Calculated properties

According to r2SCAN, an In atom (bonded to 6 O; 2.82 Å from the defect) at an O vacancy holding two H (charge +2; as one H on metal and a hydroxyl; the missing O was bonded to 3 In and 1 Zn; nearest metals In at 2.0 Å, Zn at 2.1 Å, In at 2.3 Å, In at 2.7 Å and Ga at 3.1 Å) in amorphous indium gallium zinc oxide with an atomic ratio of In:Ga:Zn = 4:2:3 (remark: such values missed their lab check, which had only other elements; a learned potential made the glass) has a ¹¹⁵In NMR quadrupolar coupling parameter C_Q of -150 MHz and an electric field gradient asymmetry parameter of 0.19. At the HSE06 on r2SCAN geometries level, an In atom (bonded to 6 O at 2.07 to 2.33 Å) in amorphous InGaZnO$_4$ (quenched, defect-free, sample ID 1) (remark: such values missed their lab check, which had only other elements; a learned potential made the glass) shows a ¹¹⁵In NMR quadrupolar coupling parameter C_Q of 297 MHz. According to LAK on r2SCAN geometries, an In atom (bonded to 6 O; 2.81 Å from the defect) at interstitial H (charge +1; as a hydroxyl; nearest metals In at 2.6 Å, In at 2.7 Å, In at 2.8 Å, Ga at 3.0 Å and In at 3.2 Å) in amorphous indium gallium zinc oxide with an atomic ratio of In:Ga:Zn = 10:1:1 (remark: such values missed their lab check, which had only other elements; a learned potential made the glass) has a ¹¹⁵In NMR quadrupolar coupling parameter C_Q of -133 MHz. According to r2SCAN with semicore states, an In atom (bonded to 6 O at 2.12 to 2.51 Å) in amorphous indium gallium zinc oxide with an atomic ratio of In:Ga:Zn = 5:1:3 (quenched, defect-free, sample ID 2) (remark: such values missed their lab check, which had only other elements; a learned potential made the glass) has a ¹¹⁵In NMR quadrupolar coupling parameter C_Q of -119 MHz. According to r2SCAN, an In atom (bonded to 5 O at 2.07 to 2.21 Å) in amorphous indium gallium zinc oxide with an atomic ratio of In:Ga:Zn = 2:1:1 (quenched, defect-free, sample ID 2) (remark: such values missed their lab check, which had only other elements; a learned potential made the glass) has a ¹¹⁵In NMR quadrupolar coupling parameter C_Q of -203 MHz and an electric field gradient asymmetry parameter of 0.41. According to r2SCAN, an In atom (bonded to 5 O; to 6 O without the defect; 2.45 Å from the defect) at an O vacancy (charge 0; the missing O was bonded to 1 In and 2 Ga; nearest metals Ga at 2.0 Å, In at 2.1 Å, Ga at 2.3 Å, In at 2.4 Å and In at 3.2 Å) in a-InGaO (In:Ga = 2:1) (remark: such values missed their lab check, which had only other elements; a learned potential made the glass) has a ¹¹⁵In NMR quadrupolar coupling parameter C_Q of -218 MHz and an electric field gradient asymmetry parameter of 0.68. At the HSE06 on r2SCAN geometries level, an In atom (bonded to 5 O; 3.76 Å from the defect) at interstitial H (charge +1; as a hydroxyl; nearest metals Zn at 2.2 Å, Zn at 2.5 Å, In at 2.6 Å, In at 2.7 Å and Ga at 2.9 Å) in amorphous In-Ga-Zn oxide (In:Ga:Zn = 5:1:6) (remark: such values missed their lab check, which had only other elements; a learned potential made the glass; the sign means little, as η is near 1) shows a ¹¹⁵In NMR quadrupolar coupling parameter C_Q of 184 MHz. At the LAK on r2SCAN geometries level, an In atom (with a share of the trapped electrons; neighbours O at 2.11, 2.23, 2.24, 2.32 and 2.32 Å; nearest metal In at 2.86 Å; 3.62 Å from the defect) at an O vacancy holding one H (charge -1; as H on metal; the missing O was bonded to 1 In and 2 Zn; nearest metals Zn at 1.9 Å, Zn at 2.3 Å, Zn at 2.9 Å, In at 2.9 Å and Zn at 3.3 Å) in amorphous indium gallium zinc oxide with an atomic ratio of In:Ga:Zn = 1:1:2 (remark: such values missed their lab check, which had only other elements; a learned potential made the glass; it may ionize in a larger cell; metals trap two of the electrons, and in HSE06 such forms are almost never as stable as charge +1; includes a lasting rearrangement of the glass) shows a ¹¹⁵In NMR quadrupolar coupling parameter C_Q of 142 MHz and an electric field gradient asymmetry parameter of 0.46. According to LAK on r2SCAN geometries, an In atom (bonded to 6 O at 2.12 to 2.34 Å) in a-InGaO (In:Ga = 3:1) (quenched, defect-free, sample ID 4) (remark: such values missed their lab check, which had only other elements; a learned potential made the glass) has a ¹¹⁵In NMR quadrupolar coupling parameter C_Q of 175 MHz. According to r2SCAN, an In atom (bonded to 5 O at 2.06 to 2.24 Å) in a-InZnO (In:Zn = 1:1) (quenched, defect-free, sample ID 2) (remark: such values missed their lab check, which had only other elements; a learned potential made the glass) has a ¹¹⁵In NMR quadrupolar coupling parameter C_Q of 293 MHz and an electric field gradient asymmetry parameter of 0.86. At the LAK on r2SCAN geometries level, an In atom (bonded to 6 O; 3.88 Å from the defect) at an O vacancy holding one H (charge +1; as H on metal; the missing O was bonded to 1 In, 1 Ga and 2 Zn; nearest metals Ga at 1.8 Å, Zn at 2.0 Å, Zn at 2.4 Å, In at 2.6 Å and Zn at 3.5 Å) in amorphous indium gallium zinc oxide with an atomic ratio of In:Ga:Zn = 2:1:3 (remark: such values missed their lab check, which had only other elements; a learned potential made the glass; the sign means little, as η is near 1) shows a ¹¹⁵In NMR quadrupolar coupling parameter C_Q of 225 MHz. At the HSE06 on r2SCAN geometries level, an In atom (bonded to 6 O at 2.07 to 2.28 Å) in amorphous In$_2$O$_3$ (quenched, defect-free, sample ID 4) (remark: such values missed their lab check, which had only other elements; a learned potential made the glass) shows a ¹¹⁵In NMR quadrupolar coupling parameter C_Q of -201 MHz.